Computed values

HSE06 ΔSCF on r2SCAN+rVV10 geometries predicts that a C atom (in a molecule with no bond to the surface; bonded to 2 H, O and C; one of 3 alike) of intact adsorbed (3-aminopropyl)triethoxysilane on silanol-terminated SiO2 (α-cristobalite, (101) face) with 4.9 single ≡Si–OH sites per nm² (coverage = 0.61/nm2) (remark: not checked against measurements) has a core-level C 1s binding-energy shift (relative to C bonded to 2 H, O and C in gaseous APTES) of 0.47 eV.
HISS predicts that an O vacancy in amorphous InGaZnO4 (cooled at 270 K/ps) (168-atom sample no. 2, Fermi level at the conduction band minimum, against ½O2) (remark: a learned potential made the glass; not checked against measurements; corrected for the glass's own relaxation) has a formation energy at the most stable site (charge +2) of 2.77 eV.